Calculated properties

Within LAK, SrGeCO (P3m1) (remark: doubtful: it includes the strain energy of another functional's geometry) is found to have a formation energy of -0.83 eV/atom.
GaAl2P3 (I-4m2) was studied in MS2, where its formation energy equals -0.65 eV/atom.
Within r2SCAN, Sr2NbRuO6 (I4/m) is found to have a formation energy of -2.74 eV/atom.
FePd3B4 (Pm) was studied in PET-OMat-S (machine-learned potential), where its formation energy equals -0.05 eV/atom.